Simulation summary

At the vdW-DF3-opt2 level, a (001) slab of TiNbSb (P4/nmm) (17.6 Å film) (remark: doubtful: it includes the strain energy of another functional's geometry) shows a surface energy of 2.92 J/m2.
At the DFT (r2SCAN) level, SrRhNiGa2 (I-4m2) shows an energy of formation of -0.57 eV/atom.
According to hybrid DFT (HSE06), a (010) slab of Ba5Bi2O2 (C2/m) (8.3 Å film) has a mean distance to the nearest neighbour of 2.678 Å, a distance between the film's outermost nuclei of 6.200 Å and a shortest distance between two atoms of 2.363 Å.
According to DFT (PBEsol), Y2Co2Ga (C2/c) has a net moment of 0.07 μB/atom.
According to DFT (PBEsol), the point defect Cl_{S} in MgCdZn2S4 (I-42m) (1 in 20) has a substitution energy of 1.15 eV.
At the hybrid DFT (HSE06) level, the point defect In_{B} (site 2 of 2) in Al2B3N5 (I-4m2) (16.7% In) shows a lattice constant a of 2.856 Å, a lattice constant c of 20.45 Å, a mean distance from the doped site to its 4 nearest neighbours of 2.005 Å and a change in volume per atom of 11.45 %.
At the hybrid DFT (HSE06) level, a nanosheet of TaGaOCl4 (C2) (3 layers) shows a mean electron mass of 0.72 m_e.
According to DFT (r2SCAN), Cd substituting for In in Ti4InN2S (P-6m2) (1 in 4) has a density of states within about 0.4 eV of the Fermi level of 0.470 states/eV per atom.
At the DFT (PBEsol) level, Cd2HgSSe2 (Cmc21) shows an energy of formation of -0.45 eV/atom.
At the DFT-LDA level, Pd4Cu3InSn (Cm) (remark: doubtful: it includes the strain energy of another functional's geometry) shows an energy of formation of -0.32 eV/atom.
According to DFT-LDA, MgBe3Ge4P8 (C2) has an energy of mixing from MgGeP2 and BeGeP2 in the I-42d structure of 38.58 meV/atom.
At the DFT (r2SCAN) level, Au substituting for Zn (site 2 of 3) in Sr2Zn4In3Ge (C222) (1 in 12) shows a density of states within about 0.4 eV of the Fermi level of 0.353 states/eV per atom.
According to DFT (PBEsol), the neutral point defect Mn_{Al} (site 2 of 2) in MnFeRh4Al2 (P4/mmm) (32-atom cell) has a density of states within about 0.4 eV of the Fermi level of 0.527 states/eV per atom, a spin polarisation near the Fermi level of 6.86 %, a net spin moment of the cell of 39.68 μB and a largest spin moment on one atom of 3.640 μB.
According to GAM, Ta5W4Al (P4/mmm) has a density of states within about 0.2 eV of the Fermi level of 0.590 states/eV per atom.
According to rVV10, a sheet of Ga4TeSeS2 (Pm) (1 layer) has a cleavage energy of 0.30 J/m2.
According to SOGGA, a (001) slab of lutetium(III) telluride (Fddd) (6.3 Å film) has an ionization energy of 4.77 eV.
According to PBE0, ThTlAuSe3 (Cmcm) has an onset of strong absorption (10 per μm) of 3.446 eV, a reflectance at 589 nm of 26.61 %, a refractive index at 589 nm of 3.131, an extinction coefficient at 589 nm of 0.000, a refractive index at 193 nm of 2.095 and an extinction coefficient at 193 nm of 2.170.
At the DFT (r2SCAN) level, Ag3PSe4 (Pmn21) shows a lattice constant a of 7.957 Å, a lattice constant b of 7.343 Å and a lattice constant c of 6.675 Å.
At the DFT (PBEsol) level, a neutral Ra vacancy in RaMnN3 (Cmcm) (30-atom cell, from the pure elements) shows a defect formation energy of 3.38 eV.
According to DFT (PBEsol), a (001) slab of rock-salt yttrium monosulfide (10.9 Å film) has a surface energy of 0.75 J/m2.
According to BEEF-vdW, In4NAs2Bi (Cm) has a density of states within about 0.4 eV of the Fermi level of 0.192 states/eV per atom.
According to PET-MAD-S 1.6 (machine-learned potential), Ca4Po3Te (Pm-3m) has a volume of 34.1 Å³/atom.
According to mBEEF, Cl substituting for Se in Cd6SSe2Te3 (Pmm2) (1 in 4) (remark: doubtful: it includes the strain energy of another functional's geometry) has a substitution energy of 0.42 eV.
At the hybrid DFT (HSE06) level, the neutral point defect V_{Ta} in TaPd6Al (P4/mmm) (32-atom cell, from the pure elements) (remark: doubtful: it includes the strain energy of another functional's geometry) shows a defect formation energy of 3.14 eV.
According to DFT (PBEsol), NbAu (Cmme) has a lowest optical phonon at the zone centre (negative if imaginary) of 44.26 cm⁻¹.
According to optB88-vdW, the neutral point defect V_{S} (site 2 of 3) in Ba2Bi2S5 (C2/m) (36-atom cell, from the pure elements) (remark: doubtful: it includes the strain energy of another functional's geometry) has a defect formation energy of 2.59 eV.
According to DFT (r2SCAN), Rh2AgAuP4O16 (C2/m) (remark: doubtful: the cell and its end members may not have kept one structure) has an energy of mixing from RhAgP2O8 and RhAuP2O8 in the C2/m structure of -0.739 meV/atom.
At the hybrid DFT (HSE06) level, a (100) slab of Sr2NiO3Cl (P4/nmm) (9.5 Å film) (remark: doubtful: it includes the strain energy of another functional's geometry) shows a surface energy of 0.76 J/m2.
At the optB86b-vdW level, the point defect Au_{Pd} in VPdNi4 (F-43m) (1 in 4) (remark: doubtful: it includes the strain energy of another functional's geometry) shows a substitution energy of 0.21 eV.
At the DFT (PBEsol) level, TiNb5Mo6 (Immm) (remark: without LO-TO splitting) shows a top optical phonon of 274 cm-1.
According to BEEF-vdW, a (110) slab of LuAu4 (I4/m) (14.1 Å film) (remark: doubtful: it includes the strain energy of another functional's geometry) has a surface energy of 0.94 J/m2.
At the HSE06+D3 level, a nanosheet of CaMgP2Se6 (R3) (4 layers) shows an ionization energy of 6.87 eV.